Calculated properties

| Compound | Space group | System | Functional | Lowest zone-center optical phonon frequency (negative if imaginary) [1/cm] |
|---|---|---|---|---|
| CaCrF6 | R-3m | on the lattice of SrCrF6 | DFT-PBEsol | -106.7 |